HSE06 predicts that 2H-WTe2 in P63/mmc (at 3 GPa) has a strong optical absorption onset E_onset at 10 μm⁻¹ of 1.833 eV, an optical reflectivity at a wavelength of 589 nm of 43.48 %, an optical constant n at 589 nm of 4.602, an Im(ñ) at 589 nm of 1.090, an optical constant n at 193 nm of 1.660 and an Im(ñ) at 193 nm of 2.672. HSE06 gives Bi2Ca2SeSr2 in I4/mmm (at 4 gigapascals) a strong optical absorption onset E_onset at 10 μm⁻¹ of 1.620 eV, an optical reflectivity at a wavelength of 589 nm of 35.70 %, an optical constant n at 589 nm of 3.724, an Im(ñ) at 589 nm of 0.923, an optical constant n at 193 nm of 1.128 and an Im(ñ) at 193 nm of 1.708. SCAN0 predicts that AgAlGeS4 in I-4 ([001] axis strained uniaxially by +1%) has a strong optical absorption onset E_onset at 10 μm⁻¹ of 4.401 eV, an optical reflectivity at a wavelength of 589 nm of 16.76 %, an optical constant n at 589 nm of 2.386, an Im(ñ) at 589 nm of 0.000, an optical constant n at 193 nm of 2.935 and an Im(ñ) at 193 nm of 1.213. rev-vdW-DF2 gives Br2H2Hf2SeTe in Pm a strong optical absorption onset E_onset at 10 μm⁻¹ of 2.051 eV, an optical reflectivity at a wavelength of 589 nm of 36.30 %, an optical constant n at 589 nm of 3.928, an Im(ñ) at 589 nm of 0.615, an optical constant n at 193 nm of 1.928 and an Im(ñ) at 193 nm of 2.044. HSE06 gives body-centered cubic Ag3O4P ([001] axis strained uniaxially by -1.6%) a strong optical absorption onset E_onset at 10 μm⁻¹ of 5.178 eV, an optical reflectivity at a wavelength of 589 nm of 8.705 %, an optical constant n at 589 nm of 1.837, an Im(ñ) at 589 nm of 0.009, an optical constant n at 193 nm of 2.172 and an Im(ñ) at 193 nm of 0.454. Experimentally, unstrained Ag3O4P (cubic H2_1, P-43n) has a refractive index of 1.975 (at 589 nm). GW (G0W0 from r²SCAN) gives O6Pb2SbY in Fm-3m a strong optical absorption onset E_onset at 10 μm⁻¹ of 3.936 eV, an optical reflectivity at a wavelength of 589 nm of 17.78 %, an optical constant n at 589 nm of 2.458, an Im(ñ) at 589 nm of 0.000, an optical constant n at 193 nm of 2.152 and an Im(ñ) at 193 nm of 1.724. r2SCAN gives Ga2P2Sr in P63/mmc (lattice parameters set to SrAl2P2 values) a strong optical absorption onset E_onset at 10 μm⁻¹ of 2.246 eV, an optical reflectivity at a wavelength of 589 nm of 36.55 %, an optical constant n at 589 nm of 4.038, an Im(ñ) at 589 nm of 0.274, an optical constant n at 193 nm of 1.254 and an Im(ñ) at 193 nm of 2.500. DD-r²SCANH predicts that CO2 in R-3c (at 1 GPa) has a strong optical absorption onset E_onset at 10 μm⁻¹ of 12.80 eV, an optical reflectivity at a wavelength of 589 nm of 3.245 %, an optical constant n at 589 nm of 1.440, an Im(ñ) at 589 nm of 0.000, an optical constant n at 193 nm of 1.500 and an Im(ñ) at 193 nm of 0.000. In experiments on CO2 (solid, Pa-3) at ambient pressure, the refractive index is 1.41 (at 589 nm). LAK predicts that Pb2SeTe in Cm has a strong optical absorption onset E_onset at 10 μm⁻¹ of 1.698 eV, an optical reflectivity at a wavelength of 589 nm of 50.41 %, an optical constant n at 589 nm of 5.367, an Im(ñ) at 589 nm of 1.660, an optical constant n at 193 nm of 0.721 and an Im(ñ) at 193 nm of 1.871. DD-RSH-CAM predicts that Ge2O7Pb2Zn in P-421m has a strong optical absorption onset E_onset at 10 μm⁻¹ of 5.862 eV, an optical reflectivity at a wavelength of 589 nm of 9.682 %, an optical constant n at 589 nm of 1.903, an Im(ñ) at 589 nm of 0.000, an optical constant n at 193 nm of 2.730 and an Im(ñ) at 193 nm of 0.536. HSE06 predicts that AlH5Na2 in P4/mmm has a strong optical absorption onset E_onset at 10 μm⁻¹ of 5.937 eV, an optical reflectivity at a wavelength of 589 nm of 6.590 %, an optical constant n at 589 nm of 1.691, an Im(ñ) at 589 nm of 0.000, an optical constant n at 193 nm of 2.321 and an Im(ñ) at 193 nm of 0.575. HSE06 gives Bi2KNbO6 in R3 a strong optical absorption onset E_onset at 10 μm⁻¹ of 4.305 eV, an optical reflectivity at a wavelength of 589 nm of 15.67 %, an optical constant n at 589 nm of 2.311, an Im(ñ) at 589 nm of 0.000, an optical constant n at 193 nm of 2.417 and an Im(ñ) at 193 nm of 1.579. HSE06 predicts that MgLi2SiS4 in I-42m has a strong optical absorption onset E_onset at 10 μm⁻¹ of 5.171 eV, an optical reflectivity at a wavelength of 589 nm of 13.45 %, an optical constant n at 589 nm of 2.158, an Im(ñ) at 589 nm of 0.000, an optical constant n at 193 nm of 3.241 and an Im(ñ) at 193 nm of 1.131. r2SCAN predicts that 18R-SZn in R3m (remark: doubtful) has a strong optical absorption onset E_onset at 10 μm⁻¹ of 4.157 eV and an Im(ñ) at 589 nm of 0.000. PBEsol predicts that Cd2LuO2P2Y in P2/m has a strong optical absorption onset E_onset at 10 μm⁻¹ of 2.479 eV, an optical reflectivity at a wavelength of 589 nm of 33.56 %, an optical constant n at 589 nm of 3.749, an Im(ñ) at 589 nm of 0.134, an optical constant n at 193 nm of 1.234 and an Im(ñ) at 193 nm of 1.985. r²SCANh predicts that Cd2Pb2SeTe3 in Amm2 has a strong optical absorption onset E_onset at 10 μm⁻¹ of 2.328 eV, an optical reflectivity at a wavelength of 589 nm of 29.57 %, an optical constant n at 589 nm of 3.378, an Im(ñ) at 589 nm of 0.137, an optical constant n at 193 nm of 1.206 and an Im(ñ) at 193 nm of 1.914.